DFT results

vitreous Ta2O5, one H2 molecule, energetically preferred site in one glass model, centered 2.5 Å from the nearest atom of the unperturbed network, closest approach H–O at 2.18 Å, guest at rest
functional: r²SCAN+rVV10
remark: a learned potential made the glass
highest harmonic vibrational wavenumber of the guest in the rigid glass: 4300 1/cm
rigid-host harmonic frequency ω of guest mode 2 (in descending order of frequency): 510 1/cm
3rd highest harmonic frequency from the guest-only partial Hessian: 460 1/cm
guest harm. vib. freq. (4th highest, glass fixed): 370 1/cm
guest harm. vib. freq. (5th highest, glass fixed): 330 1/cm
guest harm. vib. freq. (6th highest, glass fixed): 230 1/cm

amorphous SiO2 containing one OH for every six silicon atoms (simulated as Si36O75H6), one Ne atom, energetically preferred site in one glass model, centered 3.27 Å from the nearest atom of the unperturbed network, closest approach Ne–O at 3.27 Å, guest at rest
functional: r²SCAN+rVV10
remark: the glass is a bond-switching model
highest harmonic vibrational wavenumber of the guest in the rigid glass: 50 1/cm

amorphous SiOCN with 11% H (modelled as Si40O40N18C10H14), one HCl molecule, at one cell's lowest site, centred 2.77 Å from the nearest atom of the undisturbed glass, closest contact H to O 1.99 Å, at rest
functional: r²SCAN+rVV10
remark: the glass is a bond-switching model; for the intact gas, which may also react with the glass
highest harmonic vibrational wavenumber of the guest in the rigid glass: 2700 1/cm
rigid-host harmonic frequency ω of guest mode 2 (in descending order of frequency): 470 1/cm
3rd highest harmonic frequency from the guest-only partial Hessian: 350 1/cm
guest harm. vib. freq. (4th highest, glass fixed): 80 1/cm
guest harm. vib. freq. (5th highest, glass fixed): 70 1/cm
guest harm. vib. freq. (6th highest, glass fixed): 50 1/cm

vitreous Al3O3N, one H2O molecule, energetically preferred site in one glass model, centered 1.6 Å from the nearest atom of the unperturbed network, closest approach H–O at 1.52 Å, guest at rest
functional: r²SCAN+rVV10
remark: a learned potential made the glass; bonds of the glass change; for the intact gas, which may also react with the glass
highest harmonic vibrational wavenumber of the guest in the rigid glass: 3080 1/cm
rigid-host harmonic frequency ω of guest mode 2 (in descending order of frequency): 2760 1/cm
3rd highest harmonic frequency from the guest-only partial Hessian: 1630 1/cm
guest harm. vib. freq. (4th highest, glass fixed): 1040 1/cm
guest harm. vib. freq. (5th highest, glass fixed): 950 1/cm
guest harm. vib. freq. (6th highest, glass fixed): 850 1/cm

vitreous SiO2, one H2 molecule, at the TS, bottleneck of one cell, ring = 7 Si + 7 O, d(bottleneck center–nearest atom) = 2.27 Å in the unperturbed host, guest–host d_min = 2.11 Å for H···O
functional: r²SCAN+rVV10
remark: a learned potential made the glass
highest harmonic vibrational wavenumber of the guest in the rigid glass: 4480 1/cm
rigid-host harmonic frequency ω of guest mode 2 (in descending order of frequency): 640 1/cm
3rd highest harmonic frequency from the guest-only partial Hessian: 500 1/cm
guest harm. vib. freq. (4th highest, glass fixed): 300 1/cm
guest harm. vib. freq. (5th highest, glass fixed): 200 1/cm

non-crystalline SiCN hydrogenated to 21 at.% H (cell formula Si46N32C26H28), one NO molecule, at one cell's bottleneck, in a ring of 9 Si, 4 C and 5 N atoms, centred 1.43 Å from the nearest atom of the undisturbed glass, closest contact N to H 1.84 Å, at the transition state
functional: r²SCAN+rVV10
remark: the glass is a bond-switching model; the search can miss sites where the gas takes an electron or reacts; for the intact gas, which may also react with the glass
highest harmonic vibrational wavenumber of the guest in the rigid glass: 1920 1/cm
rigid-host harmonic frequency ω of guest mode 2 (in descending order of frequency): 340 1/cm
3rd highest harmonic frequency from the guest-only partial Hessian: 300 1/cm
guest harm. vib. freq. (4th highest, glass fixed): 250 1/cm
guest harm. vib. freq. (5th highest, glass fixed): 200 1/cm

hydrogenated amorphous silicon carbide (SiC:H) with 42% H (modelled as Si40C44H60), one HF molecule, at one cell's lowest site, centred 2.5 Å from the nearest atom of the undisturbed glass, closest contact H to C 1.87 Å, at rest
functional: r²SCAN+rVV10
remark: the glass is a bond-switching model
highest harmonic vibrational wavenumber of the guest in the rigid glass: 3370 1/cm
rigid-host harmonic frequency ω of guest mode 2 (in descending order of frequency): 690 1/cm
3rd highest harmonic frequency from the guest-only partial Hessian: 630 1/cm
guest harm. vib. freq. (4th highest, glass fixed): 190 1/cm
guest harm. vib. freq. (5th highest, glass fixed): 100 1/cm
guest harm. vib. freq. (6th highest, glass fixed): 60 1/cm

Si32P4O74 model of phosphosilicate glass with one phosphorus atom per eight silicon atoms, one N2 molecule, energetically preferred site in one glass model, centered 3.21 Å from the nearest atom of the unperturbed network, closest approach N–O at 3.08 Å, guest at rest
functional: r²SCAN+rVV10
remark: the glass is a bond-switching model
highest harmonic vibrational wavenumber of the guest in the rigid glass: 2490 1/cm
rigid-host harmonic frequency ω of guest mode 2 (in descending order of frequency): 100 1/cm
3rd highest harmonic frequency from the guest-only partial Hessian: 90 1/cm
guest harm. vib. freq. (4th highest, glass fixed): 70 1/cm
guest harm. vib. freq. (5th highest, glass fixed): 50 1/cm
guest harm. vib. freq. (6th highest, glass fixed): 40 1/cm

hydrogenated amorphous carbon (a-C:H) with 36% H (modelled as C96H54), one triplet O2 molecule, at one cell's lowest site, centred 2.58 Å from the nearest atom of the undisturbed glass, closest contact O to H 2.51 Å, at rest
functional: r²SCAN+rVV10
remark: the glass is a bond-switching model; the search can miss sites where the gas takes an electron or reacts
highest harmonic vibrational wavenumber of the guest in the rigid glass: 1460 1/cm
rigid-host harmonic frequency ω of guest mode 2 (in descending order of frequency): 110 1/cm
3rd highest harmonic frequency from the guest-only partial Hessian: 90 1/cm
guest harm. vib. freq. (4th highest, glass fixed): 80 1/cm
guest harm. vib. freq. (5th highest, glass fixed): 50 1/cm

amorphous HfO2, one H2O molecule, at one cell's lowest site, centred 0.93 Å from the nearest atom of the undisturbed glass, closest contact H to O 1.51 Å, at rest
functional: r²SCAN+rVV10
remark: a learned potential made the glass; bonds of the glass change; for the intact gas, which may also react with the glass
guest harm. vib. freq. (7th highest, glass fixed): 550 1/cm
guest harm. vib. freq. (8th highest, glass fixed): 340 1/cm
guest harm. vib. freq. (9th highest, glass fixed): 290 1/cm

vitreous Si4O5N2, one CH4 molecule, at one cell's bottleneck, in a ring of 6 Si, 1 N and 5 O atoms, centred 1.97 Å from the nearest atom of the undisturbed glass, closest contact H to N 2.04 Å, at the transition state
functional: r²SCAN+rVV10
remark: a learned potential made the glass
guest harm. vib. freq. (7th highest, glass fixed): 1430 1/cm
guest harm. vib. freq. (8th highest, glass fixed): 1340 1/cm
guest harm. vib. freq. (9th highest, glass fixed): 1300 1/cm
guest harm. vib. freq. (10th highest, glass fixed): 690 1/cm
guest harm. vib. freq. (11th highest, glass fixed): 540 1/cm
guest harm. vib. freq. (12th highest, glass fixed): 440 1/cm

amorphous organosilicate dielectric (SiCOH) averaging 0.67 methyl groups per silicon atom (simulated as Si27C18O45H54), one Xe atom, energetically preferred site in one glass model, centered 2.69 Å from the nearest atom of the unperturbed network, closest approach Xe–H at 2.98 Å, guest at rest
functional: r²SCAN+rVV10
remark: the glass is a bond-switching model
highest harmonic vibrational wavenumber of the guest in the rigid glass: 70 1/cm
rigid-host harmonic frequency ω of guest mode 2 (in descending order of frequency): 60 1/cm
3rd highest harmonic frequency from the guest-only partial Hessian: 40 1/cm

organosilicate glass (SiCOH) with one methyl group to each Si (modelled as Si22C22O33H66), one CO2 molecule, at one cell's bottleneck, centred 2.23 Å from the nearest atom of the undisturbed glass, closest contact O to H 2.40 Å, at the transition state
functional: r²SCAN+rVV10
remark: the glass is a bond-switching model; one of the path's saddles is unconfirmed, so the barrier may be too low
guest harm. vib. freq. (7th highest, glass fixed): 60 1/cm

amorphous ZrO2, one He atom, at one cell's bottleneck, in a ring of 4 Zr and 4 O atoms, centred 1.62 Å from the nearest atom of the undisturbed glass, closest contact He to O 1.90 Å, at the transition state
functional: r²SCAN+rVV10
remark: a learned potential made the glass
highest harmonic vibrational wavenumber of the guest in the rigid glass: 910 1/cm
rigid-host harmonic frequency ω of guest mode 2 (in descending order of frequency): 360 1/cm

vitreous Al2SiO5, one He atom, transition state, bottleneck of one cell, ring atoms: 3 Al, 3 Si and 6 O, center to nearest atom of unperturbed glass: 1.84 Å, shortest contact: 2.15 Å for He–O
functional: r²SCAN+rVV10
remark: a learned potential made the glass
highest harmonic vibrational wavenumber of the guest in the rigid glass: 680 1/cm
rigid-host harmonic frequency ω of guest mode 2 (in descending order of frequency): 370 1/cm

methylated silica glass (SiCOH) with three Si atoms per methyl group (simulation cell Si30C10O55H30), one H2O molecule, at the transition state in the bottleneck of one simulation cell, centered 1.13 Å from the nearest atom of the unperturbed glass, shortest contact H···O 1.84 Å
functional: r²SCAN+rVV10
remark: the glass is a bond-switching model
guest harm. vib. freq. (7th highest, glass fixed): 220 1/cm
guest harm. vib. freq. (8th highest, glass fixed): 180 1/cm

amorphous Si2N2O, one Ar atom, at one cell's bottleneck, in a ring of 6 Si, 2 N and 4 O atoms, centred 1.97 Å from the nearest atom of the undisturbed glass, closest contact Ar to N 2.38 Å, at the transition state
functional: r²SCAN+rVV10
remark: a learned potential made the glass
highest harmonic vibrational wavenumber of the guest in the rigid glass: 380 1/cm
rigid-host harmonic frequency ω of guest mode 2 (in descending order of frequency): 260 1/cm

hydrogenated amorphous silicon, with 10% H (modelled as H12Si108), one H2 molecule, at one cell's bottleneck, in a ring of 15 Si atoms, centred 1.4 Å from the nearest atom of the undisturbed glass, closest contact H to H 1.62 Å, at the transition state
functional: r²SCAN+rVV10
remark: a learned potential made the glass; for the intact gas, which may also react with the glass
highest harmonic vibrational wavenumber of the guest in the rigid glass: 4300 1/cm
rigid-host harmonic frequency ω of guest mode 2 (in descending order of frequency): 770 1/cm
3rd highest harmonic frequency from the guest-only partial Hessian: 470 1/cm
guest harm. vib. freq. (4th highest, glass fixed): 250 1/cm

vitreous AlN, one He atom, energetically preferred site in one glass model, centered 2.28 Å from the nearest atom of the unperturbed network, closest approach He–Al at 2.32 Å, guest at rest
functional: r²SCAN+rVV10
remark: a learned potential made the glass
highest harmonic vibrational wavenumber of the guest in the rigid glass: 520 1/cm
rigid-host harmonic frequency ω of guest mode 2 (in descending order of frequency): 390 1/cm
3rd highest harmonic frequency from the guest-only partial Hessian: 230 1/cm

FSG (SiOF) with 7 at.% F (modeled as Si36F8O68), one He atom, energetically preferred site in one glass model, centered 3.17 Å from the nearest atom of the unperturbed network, closest approach He–O at 3.18 Å, guest at rest
functional: r²SCAN+rVV10
remark: the glass is a bond-switching model
highest harmonic vibrational wavenumber of the guest in the rigid glass: 70 1/cm

borophosphosilicate glass (BPSG) with 3 B and 2 P atoms per 14 Si atoms (Si28B6P4O75 cell), one N2 molecule, at one cell's bottleneck, in a ring of 9 Si, 2 B and 11 O atoms, centred 1.99 Å from the nearest atom of the undisturbed glass, closest contact N to B 2.56 Å, at the transition state
functional: r²SCAN+rVV10
remark: the glass is a bond-switching model
highest harmonic vibrational wavenumber of the guest in the rigid glass: 2480 1/cm
rigid-host harmonic frequency ω of guest mode 2 (in descending order of frequency): 280 1/cm
3rd highest harmonic frequency from the guest-only partial Hessian: 280 1/cm
guest harm. vib. freq. (4th highest, glass fixed): 160 1/cm
guest harm. vib. freq. (5th highest, glass fixed): 160 1/cm

hydrogenated amorphous silicon nitride (SiN:H) with 20% H (modelled as Si44N62H26), one CH4 molecule, at one cell's bottleneck, in a ring of 9 Si and 9 N atoms, centred 1.72 Å from the nearest atom of the undisturbed glass, closest contact H to H 1.74 Å, at the transition state
functional: r²SCAN+rVV10
remark: the glass is a bond-switching model
guest harm. vib. freq. (13th highest, glass fixed): 380 1/cm
guest harm. vib. freq. (14th highest, glass fixed): 270 1/cm

non-crystalline SiCN hydrogenated to 39 at.% H (cell formula Si36N22C28H54), one H2 molecule, static, min.-energy site, 1 cell, d(center–nearest atom) = 2.61 Å in pristine glass, min. contact d(H···H) = 2.62 Å
functional: r²SCAN+rVV10
remark: the glass is a bond-switching model
highest harmonic vibrational wavenumber of the guest in the rigid glass: 4340 1/cm
rigid-host harmonic frequency ω of guest mode 2 (in descending order of frequency): 220 1/cm
3rd highest harmonic frequency from the guest-only partial Hessian: 160 1/cm

vitreous InGaZnO4, one He atom, transition-state geometry, one cell's bottleneck, ring composition 3 Ga, 2 In, 1 Zn, 6 O, center 1.22 Å from the nearest unperturbed host atom, shortest guest–host distance 2.02 Å (He–O)
functional: r²SCAN+rVV10
remark: a learned potential made the glass; bonds of the glass change
highest harmonic vibrational wavenumber of the guest in the rigid glass: 750 1/cm
rigid-host harmonic frequency ω of guest mode 2 (in descending order of frequency): 340 1/cm

a-SiBCN containing 8 at.% H (Si28B24N54C8H10 cell), one NH3 molecule, at the transition state in the bottleneck of one simulation cell, centered 1.35 Å from the nearest atom of the unperturbed glass, shortest contact N···H 1.63 Å
functional: r²SCAN+rVV10
remark: the glass is a bond-switching model; for the intact gas, which may also react with the glass; the gas only turns or shifts at the saddle; the barrier is only a lower bound for its path; a lower path may be missing
guest harm. vib. freq. (7th highest, glass fixed): 690 1/cm
guest harm. vib. freq. (8th highest, glass fixed): 510 1/cm
guest harm. vib. freq. (9th highest, glass fixed): 440 1/cm
guest harm. vib. freq. (10th highest, glass fixed): 290 1/cm
guest harm. vib. freq. (11th highest, glass fixed): 190 1/cm

B-doped silica glass with B/Si = 4/15 (simulated as Si30B8O72), one Ar atom, transition state, bottleneck of one cell, ring atoms: 6 Si, 2 B and 8 O, center to nearest atom of unperturbed glass: 2.02 Å, shortest contact: 2.57 Å for Ar–O
functional: r²SCAN+rVV10
remark: the glass is a bond-switching model
highest harmonic vibrational wavenumber of the guest in the rigid glass: 260 1/cm
rigid-host harmonic frequency ω of guest mode 2 (in descending order of frequency): 140 1/cm

vitreous TiO2, one Ar atom, energetically preferred site in one glass model, centered 2.3 Å from the nearest atom of the unperturbed network, closest approach Ar–O at 2.58 Å, guest at rest
functional: r²SCAN+rVV10
remark: a learned potential made the glass
highest harmonic vibrational wavenumber of the guest in the rigid glass: 240 1/cm
rigid-host harmonic frequency ω of guest mode 2 (in descending order of frequency): 170 1/cm
3rd highest harmonic frequency from the guest-only partial Hessian: 150 1/cm

organosilicate glass (SiCOH) with CH2 as a quarter of its bridges (modelled as Si32C16O48H32), one Xe atom, at one cell's lowest site, centred 3.44 Å from the nearest atom of the undisturbed glass, closest contact Xe to H 3.44 Å, at rest
functional: r²SCAN+rVV10
remark: the glass is a bond-switching model
highest harmonic vibrational wavenumber of the guest in the rigid glass: 30 1/cm
rigid-host harmonic frequency ω of guest mode 2 (in descending order of frequency): 20 1/cm
3rd highest harmonic frequency from the guest-only partial Hessian: 10 1/cm

amorphous silicon oxycarbide with 9% C and no H (modelled as Si42C10O64), one NH3 molecule, at one cell's lowest site, centred 2.31 Å from the nearest atom of the undisturbed glass, closest contact N to Si 2.00 Å, at rest
functional: r²SCAN+rVV10
remark: the glass is a bond-switching model; for the intact gas, which may also react with the glass
guest harm. vib. freq. (7th highest, glass fixed): 840 1/cm
guest harm. vib. freq. (8th highest, glass fixed): 760 1/cm
guest harm. vib. freq. (9th highest, glass fixed): 400 1/cm
guest harm. vib. freq. (10th highest, glass fixed): 330 1/cm
guest harm. vib. freq. (11th highest, glass fixed): 200 1/cm
guest harm. vib. freq. (12th highest, glass fixed): 140 1/cm